Calculations on platinum palladium nickel silicide (PtPd2NiSi4) [Pm, monoclinic] (under 3 GPa pressure) with PBEsol yield a first-shell Pd bond distance (max.) of 2.827 angstrom and a dilatation ΔV/V of -1.602 %.